DFT results

When silicon-site carbon (C_Si) in alpha-quartz silicon dioxide in P3221 (charge 0, C2 symmetry, local vibrational mode: the 2nd highest of 6, in a phonon gap) is calculated with PBEsol at r2SCAN's lattice (remark: its lab check passed, but had no case like this), the harmonic frequency is 996 cm⁻¹.
When the band of the Si-H stretch of SiH bonded to three Si (2 modes per cell) at the reacting site after the step O-H* + MoO2Cl2 → O-MoO2Cl* + HCl on Si(100)-(2×1), with one OH and one H on each dimer, and every OH on the same side of the row (1.2 nm² cell) is calculated with DFT-PBEsol (remark: the product may have lower forms), the harmonic band position averaged over modes with intensities as weights is 2105 cm⁻¹.